DFT results

Formula, Space group, System, Functional, Remark, Highest phonon wavenumber at q = 0 (without LO–TO splitting) [cm^-1]
Ti2AlCuO6, R3, -, rigid-ion Morse (force field), without LO-TO splitting, 850
HfN, P63/mmc, +0.8% uniaxial strain along [0001], r²SCAN, without LO-TO splitting, 641